Calculated properties

At the DFT-r2SCAN level, AgCu3Ni2AlSn (Pmm2) (SL with (m, n) = (1, 1)) shows a calculated density of 8.752 g/cm3, a mean NN distance of 2.625 angstrom, an a of 3.734 angstrom, a lattice constant b of 3.768 angstrom, a lattice parameter c of 7.572 angstrom and an average bond length from Sn to its 12 closest atoms of 2.663 angstrom.

At the SevenNet-0 (machine-learned potential) level, Ta2NbN3 (P-6) shows a B_0 of 292 GPa.

According to PET-OMAD-S+D3(BJ) (machine-learned potential), HfSnCl8 (P2) (SL with (m, n) = (1, 1)) has a Voigt–Reuss–Hill shear modulus of 7.87 GPa, a Young's modulus (Voigt–Reuss–Hill average) of 19.72 GPa, a maximum zone-centre vibrational frequency of the computational cell of 382.3 cm-1 and a ν_VRH of 0.253.

At the EAM (force field) level, ordered W0.5Mo0.5Ni3 (P-6m2) shows a cell volume per atom of 12 Å3/atom.

Experimentally, MgZn2 (η', distorted Ni2In (B8_2) type, P21/m) has a density of 4.34 g/cm³ (density from lattice constants, precipitate in Al-Zn-Mg alloy, electron diffraction). At the DFT-PBE level, cubic Laves phase MgZn2 shows an a of 7.375 angstrom, a calculated density of 5.135 g/cm3, a mean NN distance of 2.757 angstrom and an average bond length from Mg to its 16 closest atoms of 3.092 angstrom.

According to HSE06+D3(BJ), a free-standing 2D crystal of GaS (2L, θ = 180°, S-over-hollow registry) has an ionization energy of 6.5 eV.

According to DFT-PBEsol, Ga3SbPAs (Pmm2) (SL with (m, n) = (1, 1)) has an average bond length from Sb to its 4 closest atoms of 2.588 angstrom.

At the DFT-PBE level, ordered Sn0.5Si0.5C (P6_3mc) shows an average electron effective mass of 0.32 m_e.

At the DFT-HSE06 level, a free-standing 2D crystal of GaSe (2L, θ = 180°, Se-over-hollow registry) shows an ionization energy of 5.9 eV.

According to SCAN, CaLa (P4/mmm) (SL with (m, n) = (1, 1)) has a calculated band gap E_g of 0.0 eV.

At the PBE+D3(BJ) level, HfZrTaNbS8 (P2/m) (1 + 1 superlattice) shows a cell volume per atom of 20 Å3/atom.

At the PBEsol+D3(BJ) level, MgZnO2 (P3m1) (1 + 1 superlattice) shows an average electron effective mass of 0.24 m_e.

At the PET-OMAD-S (machine-learned potential) level, HfTiZr2N4 (P-6m2) (SL with (m, n) = (3, 3)) shows an enthalpy of formation of -1.9 eV per atom.

At the vdW-DF-cx level, TiW2 (Fmmm) shows a N(E) within ~0.4 eV of E_F of 0.940 states/eV per atom.

At the DFT-PBEsol level, Ni3SeS (P3) (SL with (m, n) = (3, 3)) shows a cell volume per atom of 14 Å3/atom.

According to SevenNet-l3i5 (machine-learned potential), Pt2NiPdGe4 (Pm) (1 + 1 superlattice) has an enthalpy of formation of -0.4 eV per atom.

According to rev-vdW-DF2, a free-standing 2D crystal of WSe2 (bilayer, 0° twist, Se at the hollow site) has an ionization energy of 5.2 eV.

At the vdW-DF-cx level, a sheet of MnBi2Te4 (two layers, parallel, Te over Bi) shows a largest local magnetic moment (spin contribution) of 4.285 μ_B.

At the rev-vdW-DF2 level, HfZrNb2Se8 (P2/m) shows a N(E) within ~0.4 eV of E_F of 0.460 states/eV per atom.

According to rev-vdW-DF2, a free-standing 2D crystal of MoTe2 (bilayer, 180° twist, Te on top of Mo) has an ionization energy of 5.0 eV.

At the DFT-PBEsol level, Al4SbAsBi2 (P-4m2) (SL with (m, n) = (1, 1)) shows a direction-averaged hole mass m_h (harmonic mean) of 0.072 m_e, a Voigt–Reuss–Hill shear modulus of 27.32 GPa, a Young's modulus (Voigt–Reuss–Hill average) of 69.72 GPa, an elastic constant C11 of 94.85 GPa, an elastic constant C12 of 22.12 GPa and an elastic constant C13 of 39.13 GPa.

At the DFT-PBEsol level, ordered Ta0.5Nb0.5W2 (Cmmm) (SL with (m, n) = (1, 1)) shows an average bond length from Nb to its 8 closest atoms of 2.776 angstrom.

According to DFT-PBE, a free-standing 2D crystal of FeI2 (two monolayers in the same orientation, iodine above iodine) has a N(E) within ~0.2 eV of E_F of 1.317 states/eV per atom, a spin polarization near the Fermi level of -99.99 % and a largest local magnetic moment (spin contribution) of 3.286 μ_B.

At the PBE+D3(BJ) level, a free-standing 2D crystal of GaTe (2L, θ = 180°, Te-over-hollow registry) shows an a of 4.081 angstrom, a mean NN distance of 2.565 angstrom, a thickness between the outermost atoms of 13.22 angstrom and a center-to-center interlayer distance of 8.213 angstrom.